ωB97M-V//r2SCAN+rVV10 run on clean InSb (110) facet, reaction Si2H6(g) → SiH3* + SiH3* (dissociative adsorption; SiH3 goes to the In atom and SiH3 to the Sb atom) at two bonded surface atoms (bare In and bare Sb), 1.80 nm² cell (remark: r2SCAN+rVV10 missed its lab check on barriers) finished: activation barrier (from the adsorbed state) = 1.89 eV, transition-state energy (relative to the separated reactants) = 1.28 eV, reverse barrier = 2.11 eV, overall barrier (largest rise from any state to a later one) = 1.89 eV
r2SCAN meta-GGA run on amorphous In-Ga-Zn oxide (In:Ga:Zn = 2:1:1), Ga atom (bonded to 4 O; 3.54 Å from the defect) at an O vacancy with one H 3.4 Å away (charge -1; as H on metal; the missing O was bonded to 3 In and 1 Zn; the metals nearest to the vacant site are Ga at 1.6 Å, In at 1.7 Å, In at 2.4 Å, Zn at 3.0 Å and In at 3.6 Å) (remark: such values missed their lab check; a learned potential made the glass; metals trap two of the electrons, and in HSE06 such forms are almost never as stable as charge +1) finished: quadrupole coupling C_Q of ⁷¹Ga = -11.1 MHz, field-gradient asymmetry η = 0.54
r2SCAN molecular dynamics run on reconstructed a-SiO2 surface with OH, further modified with 4.1 HF per nm², recoil ejection of H2O from the surface, kick along the outward normal to the group H2O as a whole, which has no covalent bonds to the surface and whose H is outermost, 1.45 nm² cell at 0 K (remark: not checked against measurements; may be off, as the trajectory didn't conserve energy well; a learned potential made the glass) finished: outward kinetic energy left to the H2O once it has escaped (estimated after a recoil of 1.048 eV) = 0.02 eV
optB88-vdW//rev-vdW-DF2 run on cleavage of CH2C* into CH2* and C* on Al/Cu-terminated θ-CuAl2(101) (remark: the same calculation in rev-vdW-DF2 missed its lab check; the surface itself rearranges) finished: activation barrier from the adsorbed reactant = 1.61 eV